Computed values

PBEsol run on Lu2AsPO8 in I-4m2 finished: mean electron effective mass = 0.56 electron masses
SevenNet-0 (machine-learned potential) run on FePd in R-3m (remark: without LO-TO splitting) finished: highest zone-center phonon frequency = 240 cm⁻¹
PBE run on PtPdGeSi in Pm finished: computed band gap = 0.0 eV
PBE run on Hf2TiC2N in I4mm finished: resistivity times mean free path, ρλ (along c) = 14.05 10⁻¹⁶ Ω m²
MACE-MPA-0 (machine-learned potential) run on TiNiCuLi in P4mm (remark: doubtful: it relaxed to a cell whose proportions differ from the given one's by over 8%) finished: bulk modulus = 50 GPa
PBE run on Mg3Hg2ZnS6 in P3m1 finished: lowest optical phonon at the zone centre (negative if imaginary) = 21.14 cm⁻¹
SevenNet-0 (machine-learned potential) run on SrSnMoO6 (strontium tin molybdenum oxide) in P312 finished: elastic constant C44 = 26.90 GPa, Poisson's ratio (Hill average) = 0.335, longitudinal speed of sound in a polycrystal = 4.912 km/s, transverse speed of sound in a polycrystal = 2.447 km/s, elastic Debye temperature = 331.3 K
PET-OMat-S (machine-learned potential) run on Cd4SeTe3 in Cm, +2.4% equibiaxial strain in (100) finished: energy relative to the unstrained cell = 8.116 meV/atom, mean in-plane stress, positive in tension = 1.521 GPa
PBE0@PBE run on Al4P3As in Cm, +1.2% equibiaxial strain in (001) finished: computed smallest direct gap = 3.050 eV
LDA run on Au3Ni intermetallic in Pm-3m, constrained to the Pt3Ni lattice (remark: doubtful) finished: density of states within about 0.2 eV of the Fermi level = 0.442 states/eV per atom
r2SCAN run on B11 ZrAg in P4/nmm finished: formation energy = -0.1 eV per atom
PBEsol run on LiInO2 in P63/mmc finished: density = 4.728 g/cm³, mean distance to the nearest neighbour = 1.880 Å, lattice constant a = 3.287 Å, lattice constant c = 11.54 Å, mean distance from the Li site to its 2 nearest neighbours = 1.774 Å